DFT results

r²SCAN predicts that WAl₂C₃ (Cmc2₁) has a shear modulus of 85 GPa and a Young's modulus of 219 GPa.

GW (G0W0@HSE06) gives Hg9Cd11Te4S16 (P-4) (start: HSE06) a calculated band gap of 1.27 eV.